First-principles data

Crystal; Space group; System; Functional; Remark; Result
4H-SiC; P63mc; Ga on Si's site next to P on C's site, in its lowest form at each charge; HSE06; not checked against measurements; "minimum principal component of the elastic dipole tensor for q = 0 (positive = expansive) 20.8 eV; intermediate eigenvalue of the elastic dipole tensor in charge state 0 (positive for lattice expansion) 23.3 eV; largest principal value of the elastic dipole tensor in charge state 0 (positive for lattice expansion) 23.3 eV"
cubic BN; -; pair made of an O substitutional on N and a missing N atom, in the lowest form on its migration path; r2SCAN; "the pair may not be bound; a rival form or path lies close; not checked against measurements"; "lowest principal elastic dipole moment at charge +2 and EF = Ev (positive sign: defect expands the lattice) -0.7 eV; middle of the three eigenvalues of the elastic dipole P, charge state q = +2, Fermi level pinned at the VBM, P > 0 for expansion -0.1 eV; highest principal component of the elastic dipole tensor, P_max (charge state +2, Fermi level at the valence band maximum, positive for expansion of the host) 0.7 eV"
diamond cubic Si; -; pair made of substitutional Al and substitutional Pt, in its lowest form at each charge; r2SCAN; the spin is unsure; "lowest principal elastic dipole moment at charge -1 and EF = Ev (positive sign: defect expands the lattice) -5.4 eV; middle of the three eigenvalues of the elastic dipole P, charge state q = -1, Fermi level pinned at the VBM, P > 0 for expansion -3.0 eV; highest principal component of the elastic dipole tensor, P_max (charge state -1, Fermi level at the valence band maximum, positive for expansion of the host) 12.4 eV"
zinc-blende InP; F-43m; interstitial Au, in the lowest form on its migration path; r2SCAN; "a rival form or path lies close; this method missed its lab check"; "lowest principal elastic dipole moment at charge +1 and EF = Ev (positive sign: defect expands the lattice) 8.1 eV; middle of the three eigenvalues of the elastic dipole P, charge state q = +1, Fermi level pinned at the VBM, P > 0 for expansion 8.4 eV; highest principal component of the elastic dipole tensor, P_max (charge state +1, Fermi level at the valence band maximum, positive for expansion of the host) 8.4 eV"
rhombohedral LaAlO₃; R3̄c; pair made of a Ca substitutional on La and a N substitutional on O, in its lowest form at each charge; r2SCAN; "rough, as the host's stress is far from linear; the supercell may bias an open shell's anisotropy; depends on the cell's size; not checked against measurements"; "lowest principal elastic dipole moment at charge +3 and EF = Ev (positive sign: defect expands the lattice) 2.9 eV; middle of the three eigenvalues of the elastic dipole P, charge state q = +3, Fermi level pinned at the VBM, P > 0 for expansion 9.1 eV; highest principal component of the elastic dipole tensor, P_max (charge state +3, Fermi level at the valence band maximum, positive for expansion of the host) 23.4 eV"
wurtzite AlN; P6₃mc; pair made of a Hf substitutional on Al and a Li substitutional on Al, in its lowest form at each charge; DD-r2SCAN; not checked against measurements; "lowest principal elastic dipole moment at charge -1 and EF = Ev (positive sign: defect expands the lattice) -1.7 eV; middle of the three eigenvalues of the elastic dipole P, charge state q = -1, Fermi level pinned at the VBM, P > 0 for expansion 21.5 eV; highest principal component of the elastic dipole tensor, P_max (charge state -1, Fermi level at the valence band maximum, positive for expansion of the host) 23.3 eV"
wurtzite GaN; -; pair made of a Si substitutional on Ga and a missing Ga atom, in its lowest form at each charge; DD-r2SCAN; not checked against measurements; "lowest principal elastic dipole moment at charge -2 and EF = Ev (positive sign: defect expands the lattice) -5.4 eV; middle of the three eigenvalues of the elastic dipole P, charge state q = -2, Fermi level pinned at the VBM, P > 0 for expansion -1.6 eV; highest principal component of the elastic dipole tensor, P_max (charge state -2, Fermi level at the valence band maximum, positive for expansion of the host) -1.6 eV"
hafnium zirconium oxide HfZrO₄; Pc; pair made of an Y substitutional on Hf and H in an interstitial position, an ordered alloy, in its lowest form at each charge; r2SCAN; "the supercell may bias an open shell's anisotropy; not checked against measurements"; "lowest principal elastic dipole moment at charge +1 and EF = Ev (positive sign: defect expands the lattice) 8.2 eV; middle of the three eigenvalues of the elastic dipole P, charge state q = +1, Fermi level pinned at the VBM, P > 0 for expansion 13.9 eV; highest principal component of the elastic dipole tensor, P_max (charge state +1, Fermi level at the valence band maximum, positive for expansion of the host) 14.7 eV"
sinoite (Si₂N₂O); -; Sc substitutional on Si, in its lowest form at each charge; DD-r2SCAN; not checked against measurements; "lowest principal elastic dipole moment at charge -1 and EF = Ev (positive sign: defect expands the lattice) 7.9 eV; middle of the three eigenvalues of the elastic dipole P, charge state q = -1, Fermi level pinned at the VBM, P > 0 for expansion 15.0 eV; highest principal component of the elastic dipole tensor, P_max (charge state -1, Fermi level at the valence band maximum, positive for expansion of the host) 20.3 eV"
o-HfO₂; Pca2₁; pair made of a Mg substitutional on Hf and a Sc substitutional on Hf, in its lowest form at each charge; DD-r2SCAN; not checked against measurements; "lowest principal elastic dipole moment at charge -1 and EF = Ev (positive sign: defect expands the lattice) -5.7 eV; middle of the three eigenvalues of the elastic dipole P, charge state q = -1, Fermi level pinned at the VBM, P > 0 for expansion 6.1 eV; highest principal component of the elastic dipole tensor, P_max (charge state -1, Fermi level at the valence band maximum, positive for expansion of the host) 10.5 eV"
alpha-Al₂O₃; -; pair made of a C substitutional on Al and a Ge substitutional on Al, in its lowest form at each charge; DD-r2SCAN; "the supercell may bias an open shell's anisotropy; not checked against measurements"; "lowest principal elastic dipole moment at charge +1 and EF = Ev (positive sign: defect expands the lattice) -8.1 eV; middle of the three eigenvalues of the elastic dipole P, charge state q = +1, Fermi level pinned at the VBM, P > 0 for expansion -8.1 eV; highest principal component of the elastic dipole tensor, P_max (charge state +1, Fermi level at the valence band maximum, positive for expansion of the host) 14.3 eV"
bixbyite Sc₂O₃; -; pair made of a Sn substitutional on Sc and a missing Sc atom, in the lowest form on its migration path; HSE06; "a rival form or path lies close; not checked against measurements"; "lowest principal elastic dipole moment at charge -2 and EF = Ev (positive sign: defect expands the lattice) 6.5 eV; middle of the three eigenvalues of the elastic dipole P, charge state q = -2, Fermi level pinned at the VBM, P > 0 for expansion 6.9 eV; highest principal component of the elastic dipole tensor, P_max (charge state -2, Fermi level at the valence band maximum, positive for expansion of the host) 15.0 eV"
3C-GaP; -; Ta substitutional on Ga, in its lowest form at each charge; r2SCAN; not checked against measurements; "lowest principal elastic dipole moment at charge +1 and EF = Ev (positive sign: defect expands the lattice) 3.2 eV; middle of the three eigenvalues of the elastic dipole P, charge state q = +1, Fermi level pinned at the VBM, P > 0 for expansion 5.4 eV; highest principal component of the elastic dipole tensor, P_max (charge state +1, Fermi level at the valence band maximum, positive for expansion of the host) 5.4 eV"
alpha-quartz SiO₂; P3₂21; pair made of a Hf substitutional on Si and H in an interstitial position, in its lowest form at each charge; DD-r2SCAN; not checked against measurements; "lowest principal elastic dipole moment at charge -1 and EF = Ev (positive sign: defect expands the lattice) 2.9 eV; middle of the three eigenvalues of the elastic dipole P, charge state q = -1, Fermi level pinned at the VBM, P > 0 for expansion 7.8 eV; highest principal component of the elastic dipole tensor, P_max (charge state -1, Fermi level at the valence band maximum, positive for expansion of the host) 10.5 eV"
wurtzite BeO; P6₃mc; pair made of a Li substitutional on Be and H in an interstitial position, in its lowest form at each charge; HSEsol; not checked against measurements; "minimum principal component of the elastic dipole tensor for q = 0 (positive = expansive) 6.3 eV; intermediate eigenvalue of the elastic dipole tensor in charge state 0 (positive for lattice expansion) 10.9 eV; largest principal value of the elastic dipole tensor in charge state 0 (positive for lattice expansion) 11.3 eV"
zinc-blende GaAs; -; pair made of a Cu substitutional on Ga and a Ga-on-As antisite defect, in its lowest form at each charge; r2SCAN; -; "lowest principal elastic dipole moment at charge -1 and EF = Ev (positive sign: defect expands the lattice) -8.7 eV; middle of the three eigenvalues of the elastic dipole P, charge state q = -1, Fermi level pinned at the VBM, P > 0 for expansion -0.2 eV; highest principal component of the elastic dipole tensor, P_max (charge state -1, Fermi level at the valence band maximum, positive for expansion of the host) 5.3 eV"